Calculated properties

compound	theory	remark	sample-to-sample standard deviation of the diffusion activation energy, charge +1, 100–400 °C [eV]
H_i defect in amorphous In-Mg oxide, cation ratio In:Mg = 5:1	HSE06 (relaxed in HSE06) + transition-state theory with r2SCAN prefactors	a learned potential made the glass; the activation energy is too high, to judge by measurements on In-Ga-Zn oxides	0.28